DFT results

crystal & symmetry & system & method & site-averaged isomer shift δ$_{IS}$ (CaSnO$_3$ or SnO$_2$ reference) [mm/s] \\
\hline
Co2Sn5 & C2/c & 119Sn Mössbauer spectrum & DFT-r2SCAN & 2.13 \\
Sn2Se3S & Pm & 119Sn Mössbauer spectrum & r²SCAN+rVV10 & 1.30 \\
Sr$_2$AgGa$_4$Sn$_3$ & P$\bar{4}$m2 & 119Sn Mössbauer spectroscopy & DFT-r2SCAN & 2.01 \\
Ag$_{12}$AlSn$_3$ & P4/mmm & 119Sn Mössbauer spectroscopy & DFT-r2SCAN & 2.13 \\
Mn$_2$NiSn$_3$ & Cmmm & 119Sn Mössbauer spectroscopy & DFT-r2SCAN & 1.95 \\
PdSn$_4$S$_3$ & Pm & 119Sn Mössbauer spectroscopy & r²SCAN+rVV10 & 2.98 \\
HP-ErAgSn & - & 119Sn Mössbauer spectroscopy & DFT-r2SCAN & 1.71 \\
Sc$_5$Sn$_3$ & I4/mcm & 119Sn Mössbauer spectroscopy & DFT-r2SCAN & 1.74 \\
Sr$_2$PtSn$_3$ & Cm & 119Sn Mössbauer spectroscopy & DFT-r2SCAN & 2.10 \\
CaRh$_3$Sn$_6$ & Cmcm & 119Sn Mössbauer spectroscopy & DFT-r2SCAN & 2.03 \\
KMnSn$_3$O$_8$ & Cm & 119Sn Mössbauer spectroscopy & DFT-r2SCAN & 0.21 \\
La7Sn3C2 & Cmmm & 119Sn Mössbauer spectrum & DFT-r2SCAN & 1.88 \\
Sn$_8$Bi & I4/mmm & 119Sn Mössbauer spectroscopy & DFT-r2SCAN & 2.90 \\
Ag$_2$Sn$_3$Se$_8$ & C2/m & 119Sn Mössbauer spectroscopy & r²SCAN+rVV10 & 1.48 \\
AuSn$_3$Te$_2$ & I4/mmm & 119Sn Mössbauer spectroscopy & r²SCAN+rVV10 & 2.98 \\
La2Au3Sn6 & Cmcm & 119Sn Mössbauer spectrum & DFT-r2SCAN & 2.08 \\
Sc$_5$Sn$_4$ & P6$_3$/mcm & 119Sn Mössbauer spectroscopy & DFT-r2SCAN & 1.89 \\
Ca$_5$TiSn$_4$(BO$_3$)$_{10}$ & P$\bar{1}$ & 119Sn Mössbauer spectroscopy & DFT-r2SCAN & -0.03 \\
Ba2ScZn3Sn4 & P-4m2 & 119Sn Mössbauer spectrum & DFT-r2SCAN & 2.06 \\
Ba2Pd4Sn3Sb & P-4m2 & 119Sn Mössbauer spectrum & DFT-r2SCAN & 2.01 \\
Sr$_2$Ag$_3$AuSn$_4$ & P$\bar{4}$m2 & 119Sn Mössbauer spectroscopy & DFT-r2SCAN & 2.06 \\
BaSr$_2$Sn$_3$O$_9$ & C2 & 119Sn Mössbauer spectroscopy & DFT-r2SCAN & 0.03 \\
Ca$_4$AuSn$_3$ & P4/mmm & 119Sn Mössbauer spectroscopy & DFT-r2SCAN & 2.22 \\
Au7Sn3 & C2/m & 119Sn Mössbauer spectrum & DFT-r2SCAN & 2.41 \\
HfTiCu2Sn4 & P4mm & 119Sn Mössbauer spectrum & DFT-r2SCAN & 1.86 \\
Ba3Ru2Sn7 & Cmmm & 119Sn Mössbauer spectrum & DFT-r2SCAN & 2.22 \\
LaCoIrSn$_2$ & P4/nmm & 119Sn Mössbauer spectroscopy & DFT-r2SCAN & 1.67 \\
Y3Ag2Sn4 & C2/m & 119Sn Mössbauer spectrum & DFT-r2SCAN & 1.87 \\
In$_{15}$Sn$_4$Bi & P4/mmm & 119Sn Mössbauer spectroscopy & DFT-r2SCAN & 2.83 \\
Sn5Sb4As & I4/mmm & 119Sn Mössbauer spectrum & r²SCAN+rVV10 & 2.52 \\
Ir$_2$AuSn$_4$ & R$\bar{3}$m & 119Sn Mössbauer spectroscopy & DFT-r2SCAN & 1.76 \\
Ba$_3$Au$_2$Sn$_3$ & Cmcm & 119Sn Mössbauer spectroscopy & DFT-r2SCAN & 2.02 \\